Calculated properties

AbbA BccB → AbbA CaaC sliding of GaSe-type Ga₂SeTe (Te-Ga-Ga-Se from the bottom) on GaSe-type Ga₂SeTe (Se-Ga-Ga-Te from the bottom), sites lettered from the bottom, anions in capitals by r²SCAN+rVV10 (remark: not checked against measurements) -> area-normalised energy barrier to interlayer sliding 1.149 meV/Å², monolayer 2D elastic constant C11 72.2 N/m, monolayer 2D elastic constant C12 17.4 N/m
Al3Sc (Pm-3m), L12 structure, in compression along [110], other stresses relaxed by DFT-r2SCAN (remark: past the first instability in r2SCAN) -> E_strain at 30% compressive strain 2526.6 meV/atom
NH3 adsorbed on Mo(321) precovered with 1.2 C6H6 per nm², 1.67 nm² cell by rev-vdW-DF2 -> shortest N–Mo bond length between adsorbate and surface 2.29 Å, maximum N-H bond length within the adsorbate 1.03 Å
HfZrO4 (Pc), N on O's site next to Sr on Hf's site, polar orthorhombic phase, Hf and Zr in alternate (001) planes, charge +2, at a 3-fold site of O, C1 symmetry by DFT-r2SCAN -> ⟨d(N–O)⟩ over 2 O neighbors of the defect N 1.349 Å, net integrated spin magnetization 1 Bohr magnetons
gaseous CoH2F, name: fluorodihydridocobalt by binary-encounter-Bethe (BEB) theory on Hartree-Fock orbitals with an ωB97M-V threshold (remark: not checked against measurements; its ionization threshold is unsure; a ground state's spin is unsure; a species has a lower, rearranged form) -> ⟨σ_ion v⟩ for Maxwellian electrons at kT_e = 2 eV 5.5e-17 m³/s, ⟨σ_ion v⟩ for Maxwellian electrons at kT_e = 3 eV 5.7e-16 m³/s
diamond cubic Si (Fd-3m), Pt on Si's site next to interstitial Na, charge 0, spin 1/2, about C1 symmetry, nucleus: Si with 3 Si at 2.28 to 2.50 Å, 1 Pt at 2.37 Å and 1 Na at 2.56 Å, 2.37 Å from the atom with the most spin by r²SCAN on HSE06 geometries (remark: the ground state is unsure; the isotropic part lacks core polarization) -> ²⁹Si a_iso -27.1 MHz, ²⁹Si anisotropic hyperfine parameter b (with A∥ = a + 2b) -4.78 MHz
interstitial Ge near the interface of HfO2/SiO2 on Si0.75Ge0.25(001) strained to Si, 2.3 Å into the amorphous SiO2 from interface 4, the lower (001) face of Si0.75Ge0.25 against SiO2, bonded to 3 O at charge +2, bonded to 1 H + 1 O + 1 Si at charge 0, Fermi level at the VBM of Si0.75Ge0.25, against Ge by DFT-HSE06 (remark: one site in one model; the defect moves or rebonds away from this site; not checked against measurements) -> defect formation energy in charge state 0 1.59 eV
XeF₂(ads) on bare β-phase Si₃N₄(0001), coverage 0.67 per nm², reacted: split into Xe (on Si) and 2 × F (on Si), 2 Xe-F bonds opened by r²SCAN+rVV10 (remark: the surface is metastable, as it has a lower form) -> net Bader charge on the adsorbate's original atoms -1.63 e, adsorbate-induced shift of the vacuum level -0.09 eV, adsorbate spin magnetic moment from Hirshfeld partitioning (absolute value) 0.00 Bohr magnetons
amorphous InGaZnO4, O atom (bonded to 1 Ga and 3 Zn; 3.75 Å from the defect) at an O vacancy with one H 2.7 Å away (charge -1; as H on metal; the missing O was bonded to 1 In and 3 Zn; the metals nearest to the vacant site are In at 1.4 Å, Zn at 2.2 Å, Zn at 2.4 Å, Zn at 3.0 Å and In at 3.2 Å) by DFT-r2SCAN (remark: not checked against measurements; a learned potential made the glass; metals trap two of the electrons, and in HSE06 such forms are almost never as stable as charge +1; includes a lasting rearrangement of the glass; without the cell's charged background, about 0.2 eV higher per unit of positive charge; with the core hole its sign may differ) -> initial-state O 1s core-level binding energy shift relative to the O average in the defect-free film 0.48 eV, initial-state ΔBE(O 1s) vs. the same atom without the defect 0.03 eV
cubic BAs, arsenic–arsenic defect pair (As_B–As_B), charge 0, atom: As with 2 B at 1.97 Å and 4 As at 2.39 to 2.79 Å, bonded to the defect's own As by r²SCAN ΔSCF (remark: such values missed their lab check; one k-point can split like atoms by about 0.3 eV) -> initial-state As 3d binding-energy shift with respect to the pristine crystal -0.84 eV
luzonite Ga3AlAs4 (P-43m), K on Ga's site, an ordered alloy, in the growth that favours it most, with chemical potentials relative to the elements of -1.08 eV for K and -0.71 eV for Ga by r²SCAN with HSE06 band edges (remark: not converged with the cell's size; not checked against measurements) -> formation energy at the VBM for charge state +3 4.55 eV, formation energy at the VBM for charge state +2 3.90 eV, formation energy at the VBM for charge state +1 3.58 eV, formation energy at the VBM for charge state 0 3.76 eV, formation energy at the VBM for charge state -1 4.34 eV, formation energy at the VBM for charge state -2 5.21 eV
amorphous indium gallium zinc oxide with an atomic ratio of In:Ga:Zn = 1:2:1, O atom (bonded to 1 In and 2 Ga at 1.84 to 2.18 Å), defect-free, quenched sample 7 by LAK on r²SCAN geometries (remark: such values missed their lab check; a learned potential made the glass) -> ¹⁷O quadrupolar coupling constant C_Q 4.35 MHz
low quartz (SiO₂), tin–phosphorus defect pair (Sn_Si–P_Si), net spin 1 μB at charge 0 and 0 μB at charge -1, in a metastable form at charge 0 by DD-r²SCAN (remark: such values missed their lab check) -> vertical emission energy for radiative electron capture at charge state 0 1.72 eV, vertical photoionisation energy for electron release from charge state -1 5.46 eV, E_em for hole capture at q = -1 (vertical, if radiative) 5.12 eV, E_opt (vertical), hole photoionization to the valence band from charge 0 8.86 eV
amorphous gallium-zinc oxide (1:5 Ga:Zn), O atom (bonded to 4 Zn; 3.58 Å from the defect) at an O vacancy holding two H (charge 0; as two H on metals; the missing O was bonded to 2 Ga and 1 Zn; nearest metals Ga at 1.8 Å, Zn at 2.0 Å, Ga at 2.8 Å, Zn at 3.2 Å and Zn at 3.3 Å) by DFT-r2SCAN (remark: such values missed their lab check; a learned potential made the glass; includes a lasting rearrangement of the glass) -> ¹⁷O quadrupolar coupling constant C_Q 2.18 MHz, electric field gradient asymmetry parameter 0.74
wurtzite GaN (P6₃mc), hydrogen–lithium defect pair (Hᵢ–Li_Ga), charge 0, spin 1/2, about Cs symmetry, nucleus: Ga with 4 N at 1.94 to 1.95 Å, 4.76 Å from the atom with the most spin, mean of 2 alike by DD-PBE0 on HSE06 geometries (remark: the isotropic part lacks core polarization) -> Fermi contact term for ⁶⁹Ga -6.63 MHz, Ga-69 dipolar hyperfine constant A_dip (A∥ = A_iso + 2A_dip) 2.29 MHz
one Sr atom on substrate-free monolayer 1H-TaS₂ with one vacant Ta site, at the transition state for passing through by rev-vdW-DF2 -> d_⊥ from the sheet mid-plane 1.73 Å, Hirshfeld spin population of Sr, N↑ − N↓ 0.00 Bohr magnetons, total spin moment of the cell 0.0 Bohr magnetons
W(110), with half a layer of O in threefold hollows (2×1), F atom (bonded to 3 W of the surface) of reacted MoF6 (split into F5Mo (on O and W) and F (on W)), coverage 0.88 per nm² by r²SCAN ΔSCF on r²SCAN+rVV10 geometries (remark: not checked against measurements; other products may be lower) -> F 1s BE shift (after adding the work function of the surface without adsorbates, reference: F attached to Mo in MoF₆ vapor) -3.30 eV, F 1s BE shift, initial-state part (adsorbate-free surface WF added, reference: F bonded to Mo in gas-phase MoF₆) -0.40 eV, electronic relaxation part of the work-function-corrected fluorine 1s XPS shift vs. F attached to Mo in MoF₆ vapour (Φ of the adsorbate-free surface added) -2.90 eV
amorphous gallium-zinc oxide (1:2 Ga:Zn), O atom (bonded to 1 Ga and 3 Zn; 2.73 Å from the defect) at interstitial H (charge +1; as a hydroxyl; nearest metals Zn at 2.3 Å, Zn at 2.4 Å, Ga at 2.5 Å, Zn at 2.8 Å and Zn at 3.0 Å) by DFT-r2SCAN (remark: such values missed their lab check; a learned potential made the glass) -> ¹⁷O quadrupolar coupling constant C_Q -3.13 MHz, electric field gradient asymmetry parameter 0.65
gaseous PH2(OSiMe3), name: (trimethylsiloxy)phosphine by binary-encounter-Bethe (BEB) theory on G0W0 levels//ωB97X-D3(BJ) (remark: not checked against measurements) -> electron energy at which the ionization cross section peaks 71 eV
zinc-blende GaAs (F-43m), Be on Ga's site next to interstitial Li, charge 0, C3v symmetry, local vibrational mode: the 4th highest of 4 by DFT-r2SCAN (remark: may depend on the cell's size and k-points) -> KE(defect Li)/KE(mode) 0.70, kinetic energy fraction of the mode localised on the largest contributor of the 3 Ga neighbours at 2.60 Å from the defect Li 0.05, 2nd highest kinetic energy distribution (KED) fraction among the 3 gallium atoms 2.60 Å from the defect's lithium 0.05, 3rd highest kinetic energy distribution (KED) fraction among the 3 gallium atoms 2.60 Å from the defect's lithium 0.05, KE(defect Be)/KE(mode) 0.04, modal KE fraction (As neighbour, 2.24 Å from defect Be) 0.03
InSb:O (F-43m, N_O = 9.0×10²⁰ cm⁻³, 6.25% of Sb sites), periodic array of neutral dopants, at the undoped r2SCAN+rVV10 lattice, site symmetry -43m by DFT-r2SCAN (remark: not checked against measurements) -> average first-shell distance around oxygen 2.342 Å, off-centre displacement of oxygen 0.00 Å, mean undoped-host bond length at the substitution site 2.824 Å
bare TiN(100), surface Ti atom (bonded to 5 N, and to Cl of the adsorbate; 0.1 Å above the adsorbate-free surface's top heavy atom) beside the adsorbed product of the step TaCl5 → TaCl4* + Cl*, coverage 0.86 per nm² by PBEsol ΔSCF on r²SCAN+rVV10 geometries (remark: its lab check passed, but had no case like this; the product may have lower forms) -> ΔE_B(Ti 2p3/2) relative to the substrate line 0.45 eV
HfSiO4 (I41/amd), F on O's site next to Ti on Hf's site, in its lowest form at each charge by DFT-r2SCAN (remark: not checked against measurements) -> transition level ε(+/0) measured from the VBM 2.84 eV, pressure derivative of the (+1/0) level position above the valence-band maximum 28 meV/GPa, pressure coefficient of E_C − ε(+1/0) -3 meV/GPa
amorphous In-Ga oxide (In:Ga = 1:1), O atom (neighbours Ga at 1.88 Å (which has 4 O), Ga at 1.95 Å (5 O), In at 2.09 Å (5 O)), defect-free, quenched sample 5 by LAK ΔSCF on r²SCAN geometries (remark: not checked against measurements; a learned potential made the glass) -> O 1s BE shift vs. mean O BE of the defect-free film 0.56 eV